B2GP-PLYP-D3(BJ)//ωB97X-D3(BJ) predicts that gaseous LaBr3 (name: lanthanum tribromide) has a vertical ionization energy of 10.43 eV.
r2SCAN+rVV10 gives an m-Hf0.5Zr0.5O2 (-111) slab in vacuum (P21/c, 5 cation layers) (Hf/Zr alternating plane by plane, ε_xx = ε_yy = -3%, unpassivated) (remark: the same calculation in HSE06 missed its lab check; the k-mesh can miss a band edge) an ionisation energy (from the bulk band edge, face with the higher vacuum level) of 7.58 eV and an ionisation energy (from the bulk band edge, face with the lower vacuum level) of 7.50 eV.
r2SCAN+rVV10 gives a bilayer of GaSe-type In2SSe (S-In-In-Se from the bottom) on InSe in AbbA CaaC stacking (stacking notation starts at the bottom, capitals mark anions, common in-plane lattice imposed on the layers) (remark: not checked against measurements) a calculated band gap of 1.56 eV.
HSE06 on r2SCAN+rVV10 geometries predicts that the 180° domain wall on (10-10) in wurtzite GaN (the zigzag inversion boundary IDB*, at -4% biaxial strain across the polar axis) (remark: not checked against measurements; small changes of the gap are unreliable) has a calculated band gap (of a single domain, on the supercell's k-mesh) of 3.33 eV, a calculated band gap (with the walls, on the supercell's k-mesh) of 3.44 eV, a valence band edge relative to a single domain's of -0.03 eV and a conduction band edge relative to a single domain's of 0.08 eV.
HSE06 (partly with r2SCAN force constants) + T-matrix and Boltzmann transport predicts that P substituting for N in wurtzite AlN (q = +1, spin 1/2, defects at 1×10²⁶ m⁻³, phonon-electron scattering omitted, mean over crystal directions) (remark: the same calculation in r2SCAN missed its lab check on dopants that give free carriers; the defect's scattering is probably a little low; leaves out scattering by the defect's spin or reorientation) has a lattice thermal conductivity at 300 K (with only the defect's force-constant change) of 133 W/(m K).
ωB97M-V//ωB97X-D3(BJ) predicts that gaseous AsH(NHMe)2 (name: bis(methylamino)arsine) has a change in the cation's energy on relaxing from the neutral's geometry of -0.66 eV.
r2SCAN on r2SCAN+rVV10 geometries predicts that an S atom (bonded to H and C, and to 2 Mo of the surface) of intact adsorbed HexSH on (110) surface of molybdenum with a 2×1 superstructure of oxygen in threefold hollows at half-monolayer coverage (at a coverage of 0.89/nm²) (remark: at best metastable, as a reacted form is lower) has a Bader charge of S (ground state) of -0.11 e, a Bader charge of S (with the core hole, counting its charge) of -0.27 e and an adsorbate's gain of Bader electrons with the core hole (which overstates the charge transfer) of 0.73.
r2SCAN+rVV10 gives single Pd atom on unsupported 1H-phase MoSe2 monolayer with one Mo atom removed (remark: this method missed its lab check) a binding energy (at its deepest site, against the free atom, positive if bound) of 6.58 eV, an energy relative to the free atom (at the transition state for passing through) of -6.51 eV, an energy relative to bulk Pd (at its deepest site) of -2.15 eV, an energy relative to bulk Pd (at the transition state for passing through) of -2.07 eV, an energy relative to an adatom on the pristine sheet (at its deepest site) of -4.10 eV and an energy relative to an adatom on the pristine sheet (at the transition state for passing through) of -4.02 eV.
rev-vdW-DF2 predicts that Si-terminated C49-TiSi2(021) (unit cell with a < c < b) with an adsorbed layer of C6H6 (1.9 nm² of surface per periodic cell) (remark: not checked against measurements; the surface itself rearranges; at best metastable in rev-vdW-DF2; a forced packing, past saturation) has a mean adsorption energy per adsorbate (negative if bound) (3.2 per nm²) of -0.24 eV.
hybrid DFT (HSE06) predicts that the O vacancy in cubic Y2O3 (most stable geometry for each charge state) (remark: not checked against measurements) has a lowest principal value of the elastic dipole (positive if it expands the crystal) (charge +2, Fermi level at the valence band top) of 1.0 eV, a middle principal value of the elastic dipole (positive if it expands the crystal) (charge +2, Fermi level at the valence band top) of 3.2 eV and a highest principal value of the elastic dipole (positive if it expands the crystal) (charge +2, Fermi level at the valence band top) of 5.1 eV.
PBE0-D3(BJ)//ωB97X-D3(BJ) predicts that gaseous Si(iPr)Cl3 (name: trichloro(isopropyl)silane) (remark: this method's mean absolute error is over its lab check's limit) has an adiabatic electron affinity of 0.37 eV.
PBE0-D3(BJ)/SMD//B3LYP-D4 predicts that the aqueous cleavage of the Si-Si bond of Si(OH)F-Si on an edge of a ten-atom cage cut from silicon and capped with H, as on a (100) face (a cluster model of silicon) by F⁻ (3 further explicit waters, etchant at 1 mol/L, associative path) (remark: this method missed its lab check; no saddle was found, so a constrained structure stands in for it) has a Gibbs energy of the second transition state relative to the separated reactants (Si-Si breaks, 25 °C) of 29.2 kJ/mol.
LAK on r2SCAN geometries gives an O atom (neighbours Ga at 1.83 Å (which has 4 O), Ga at 1.85 Å (3 O), Zn at 2.04 Å (4 O); 2.93 Å from the defect) at an O vacancy (charge +1; the missing O was bonded to 1 In and 2 Ga; nearest metals Ga at 1.8 Å, Ga at 2.3 Å, In at 3.3 Å, In at 3.3 Å and Ga at 3.5 Å) in amorphous mixed oxide of indium, gallium and zinc in the atomic proportions 1:2:1 (remark: not checked against measurements; a learned potential made the glass; this form is never the stable one in HSE06) an isotropic ¹⁷O hyperfine coupling of -42.5 MHz, a principal ¹⁷O hyperfine value (smallest in size) of -32.5 MHz, a principal ¹⁷O hyperfine value (middle in size) of -32.7 MHz and a principal ¹⁷O hyperfine value (largest in size) of -62.3 MHz.
hybrid DFT (HSE06) predicts that a pair made of Cu substituting for Zn and the O vacancy in wurtzite ZnO (charge +2, spin 1/2, about Cs symmetry, nucleus: Cu with 3 O at 1.85 to 1.89 Å, part of the defect and with the most spin) has a net spin on the atom (in its Voronoi cell) of 0.732 electrons, a net s spin on the atom (in its PAW sphere) of 0.006 electrons, a net p spin on the atom (in its PAW sphere) of 0.010 electrons and a net d spin on the atom (in its PAW sphere) of 0.713 electrons.
B2GP-PLYP-D3(BJ)//ωB97X-D3(BJ) predicts that the gas-phase dissociative electron attachment e⁻ + ZnEt(OSiMe3) → ZnEt⁻ + OSiMe3 (remark: not checked against measurements) has a thermochemical threshold energy at 0 K of 3.91 eV.
RPBE//rev-vdW-DF2 predicts that the reaction cyclo[CH(SiH)CHCHCHCH]* → cyclo[CH(Si)CHCHCHCH]* + H* on Si-terminated NiSi2(111) (remark: not checked against measurements) has a reaction energy (each species adsorbed separately) of 0.11 eV.
r2SCAN+rVV10 gives Ge-doped polar orthorhombic Hf0.5Zr0.5O2 (Pca2₁) with Ge on 6.25% of cation sites (in-plane cell vectors of the polar phase's (111) plane scaled by +2% biaxial strain, own orientation of lowest energy, one special quasi-random Hf15Zr15Ge2O64 cell) a mean Bader charge of Ge of 2.52 e, a mean Bader charge of Hf of 2.73 e, a mean Bader charge of Zr of 2.69 e and a mean Bader charge of O of -1.35 e.
r2SCAN+rVV10 predicts that a C atom (bonded to H and 2 C, and to 3 Ru of the surface; one of 2 alike) of intact adsorbed MgCp2 on pristine ruthenium (0001) substrate (at a coverage of 0.99/nm²) (remark: partly dissociated, with a bond stretched by over 18%) has a bond length C-H of 1.14 Å, a shortest bond length C-C of 1.45 Å, a longest bond length C-C of 1.46 Å, a shortest bond length C-Ru (to the surface) of 2.31 Å, a longest bond length C-Ru (to the surface) of 2.57 Å and a height above the adsorbate-free surface's top heavy atom of 1.9 Å.
PBE0-D3(BJ) predicts that the gas-phase reaction As(OtBu)3 + H2O → As(OH)(OtBu)2 + tBuOH (remark: not checked against measurements) has a reaction enthalpy at 298 K of -3.3 kJ/mol and a reaction entropy at 298 K and 1 bar of 43 J/(mol K).
B2GP-PLYP-D3(BJ)//ωB97X-D3(BJ) gives the gas-phase dissociative ionization e⁻ + TeMeCl → TeMe + Cl⁺ + 2 e⁻ (remark: not checked against measurements) a thermochemical threshold energy at 0 K of 15.44 eV.
ωB97M-V//ωB97X-D3(BJ) gives the gas-phase dissociative electron attachment e⁻ + Ge(allyl)Me3 → GeMe3 + allyl⁻ (remark: not checked against measurements) a thermochemical threshold energy at 0 K of 2.30 eV.
r2SCAN ΔSCF on r2SCAN+rVV10 geometries gives an O atom (in a molecule with no bond to the surface; bonded to C and Si; accepting an H bond from O; one of 2 alike) of intact adsorbed SiPh(OMe)3 on am-SiO2 with a surface OH concentration of 4.1 per nm² (at a coverage of 0.69/nm²) (remark: not checked against measurements; one small patch, and a learned potential made the glass; the surface is metastable, as it has a lower form) a core-level O 1s binding-energy shift (relative to O bonded to C and Si in gaseous SiPh(OMe)3) of 0.48 eV, an initial-state part of the O 1s shift (relative to O bonded to C and Si in gaseous SiPh(OMe)3) of 1.25 eV and a final-state (screening) part of the O 1s shift (relative to O bonded to C and Si in gaseous SiPh(OMe)3) of -0.77 eV.
DFT (r2SCAN) predicts that a Ga atom (bonded to 5 O; 3.50 Å from the defect) at an O vacancy holding two H (charge +2; as one H on metal and a hydroxyl; the missing O was bonded to 3 Ga; nearest metals Ga at 1.8 Å, Ga at 1.9 Å, Ga at 2.2 Å, Ga at 2.8 Å and Ga at 2.9 Å) in Ga2O3 in the amorphous state (remark: not checked against measurements; a learned potential made the glass; without the cell's charged background, about 0.2 eV higher per unit of positive charge; with the core hole its sign may differ) has an initial-state Ga 1s binding-energy shift (relative to its element's mean in the defect-free film) of -0.03 eV and an initial-state Ga 1s binding-energy shift (relative to the same atom without the defect) of 0.05 eV.
r2SCAN-D4//ωB97X-D3(BJ) gives the gas-phase dissociative ionization e⁻ + W(CO)4(NCMe) → W(CO)3(NCMe) + CO⁺ + 2 e⁻ (NCMe: acetonitrile) (remark: not checked against measurements) a thermochemical threshold energy at 0 K of 15.85 eV.